First-principles data

Within r2SCAN, BaTb2O4 (Pnma) (remark: 4f moments left out) is found to have a total magnetic moment per atom of 0.00 μB per atom.
Cd2Sn2Sb3P (C2) was studied in r2SCAN+rVV10, where its total magnetic moment per atom equals 0.00 μB per atom.
LaRhGa4Ge2 (R-3m) was studied in r2SCAN, where its total magnetic moment per atom equals 0.00 μB per atom.
Within r2SCAN, Cu5Zn2Si (I4/mmm) is found to have a total magnetic moment per atom of 0.00 μB per atom.
Within r2SCAN, SrCu2As2 (I4/mmm) is found to have a total magnetic moment per atom of 0.00 μB per atom.
AgAl3As2Te2 (Cm) was studied in r2SCAN, where its total magnetic moment per atom equals 0.00 μB per atom.
Within r2SCAN, TiRh2 (Pnma) is found to have a total magnetic moment per atom of 0.00 μB per atom.
Within r2SCAN, AcVO3 (Pm-3m) is found to have a total magnetic moment per atom of 0.00 μB per atom.